Computed values

Crystal  Case  Method  Remark  Stable charge state at the a-ZrO₂ VBM [e]  Equilibrium charge state at E_F = E_C in a-ZrO₂ [e]
V_O defect in the interface region of a-ZrO₂ on a-Al₂O₃  5.4 Å into the a-ZrO₂ from interface 1  hybrid DFT (HSE06)  one site in one model; shallow levels aren't counted; a lower structure may be missing  2  0.00